{"compound": "MnTiI4", "space_group": "P2/m", "method": "r²SCAN+U+rVV10", "volume [Å³/atom]": 34.2}
{"compound": "Tl3ScCl6", "space_group": "P21/c", "method": "r²SCAN+rVV10", "volume [Å³/atom]": 29.0}
{"compound": "Ra3In2O5Cl2", "space_group": "I4/mmm", "method": "r²SCAN+rVV10", "volume [Å³/atom]": 19.6}
{"compound": "Ti2Ni2GeSi", "space_group": "P-4m2", "method": "r2SCAN", "volume [Å³/atom]": 14.5}